At the PBEsol level, Fe₂NF (space group R3̄m, #166) shows a V/N of 10.3 Å³ per atom. According to PBEsol+D3(BJ), α-LiAlO₂ (space group R3̄m, #166) ((0001) plane strained biaxially by -0.75%) has a calculated minimum direct band gap of 6.734 eV. At the MACE-MPA-0 (machine-learned potential) level, InGa₂Sb₃ (space group R3, #146) shows a ΔE_f of -0.14 eV atom⁻¹. At the revPBE level, RuNiAl₂ (space group P4/mmm, #123) (ε_[100] = -0.5%, uniaxial) shows a D(E) averaged from about 0.2 eV below to about 0.2 eV above E_F of 0.346 states/eV per atom and a mean Fermi velocity ⟨v_F⟩ of 5.340 10⁵ m/s. According to PBEsol, NbW2Re (space group P4mm) has a D(E) averaged from about 0.2 eV below to about 0.2 eV above E_F of 0.497 states/eV per atom, a modulus of rigidity (Hill average) of 138.9 GPa, a modulus of elasticity (Hill average) of 361.6 GPa, a single-crystal elastic constant C11 of 506.1 GPa, a single-crystal elastic constant C12 of 209.6 GPa and a single-crystal elastic constant C13 of 200.9 GPa. According to PBE, Mg₃Al₂S₆ (space group R3, #146) has a directionally averaged hole effective mass (harmonic mean) of 2.078 m₀. According to rev-vdW-DF2, ScHO2 (space group Cmc21) has a ΔE relative to R3̄m of -49.96 meV atom⁻¹. At the optB88-vdW level, AlB₃N₂P₂ (space group Pmm2, #25) shows a directionally averaged hole effective mass (harmonic mean) of 0.396 m₀. At the BLYP level, LaPt2Si (space group R-3m) (+2% uniaxial strain along [11-20]) shows a calculated band gap E_g of 0.00 eV. According to GFN1-xTB (tight binding), ordered Ge₀.₁₂₅Si₀.₈₇₅ (space group P4̄3m, #215) has a V/N of 22.3 Å³ per atom. According to optB88-vdW, monoclinic HfO2 (space group P21/c) (remark: doubtful) has a directionally averaged hole effective mass (harmonic mean) of 2.385 m₀. According to r²SCAN, Zn₂AsF (space group R3m, #160) (10 GPa) has a calculated band gap E_g of 0.49 eV. At the r²SCAN level, LuYAl₂O₆ (space group Fm3̄m, #225) shows a V/N of 9.9 Å³ per atom. According to PBEsol, CdMnSSe (space group Cm, #8) ((001) plane strained biaxially by -1.5%) has a first-shell S bond distance (max.) of 2.535 Å and a strain component in the direction normal to (001) of 1.903 %. At the MACE-MPA-0 (machine-learned potential) level, FeNiO2 (space group P4/mmm) shows a B_0 of 197 GPa. At the PBEsol level, SrAl₂SnO₆ (space group R32, #155) shows a calculated band gap E_g of 0.76 eV.